Simulation summary

TaRu3 in Pm-3m by r²SCAN → pressure coefficient of the highest-frequency mode 2.0 cm-1/GPa, Gruneisen parameter of the highest phonon mode 3.01, minimum phonon Gruneisen parameter with a low-frequency cutoff of 50 cm-1 2.8, K 298 GPa
double perovskite Ca2MgTeO6 by r²SCAN → pressure coefficient of the highest-frequency mode 6.2 cm-1/GPa, Gruneisen parameter of the highest phonon mode 1.17, minimum phonon Gruneisen parameter with a low-frequency cutoff of 50 cm-1 0.64, K 141 GPa
C14 Laves phase KAu2 by r²SCAN → pressure coefficient of the highest-frequency mode 3.9 cm-1/GPa, Gruneisen parameter of the highest phonon mode 1.50, minimum phonon Gruneisen parameter with a low-frequency cutoff of 50 cm-1 0.4, K 62 GPa
barium disulfide in C2/c by r²SCAN+rVV10 → pressure coefficient of the highest-frequency mode 2.8 cm-1/GPa, Gruneisen parameter of the highest phonon mode 0.24, minimum phonon Gruneisen parameter with a low-frequency cutoff of 50 cm-1 0.23, K 40 GPa